Simulation summary

formula  space group  theory  remark  result  measured
rhombohedral FeNi  R-3m, rhombohedral  DFT (PBEsol)  -  density 8.770 g/cm3; mean nearest-neighbour distance 2.477 angstrom; a-axis length 2.477 angstrom; lattice constant c 12.24 angstrom; ⟨d⟩ from the Fe site to its 12 NNs 2.484 angstrom  FeNi (tetrataenite, P4/mmm): density 8.275 g/cm³ (calculated from cell)
trigonal MnNiP<sub>2</sub>  P-3m1, trigonal  SevenNet-l3i5 (machine-learned potential)  without LO-TO splitting  ω<sub>max</sub>(Γ) 285 cm⁻¹  -